Computed values

Calculations on an inhibitor layer of trichloro(propyl)silane (bound by Si(nPr)Cl3 + H* → SiC3H7Cl2* + HCl) on a-SiO2 with a surface OH coverage of 4.1 per nm² (1.45 nm² cell) with HSE06-D3(BJ)//r2SCAN+rVV10 (remark: r2SCAN+rVV10 missed its lab check on layers' densities and losses; one patch of a glass that a learned potential made; the slab has a lower form; this layer may not form) yield an areal density at saturation (limit: no sites left, or further molecules bound more than 0.5 eV less strongly than the first) of 2.1 molecules per nm².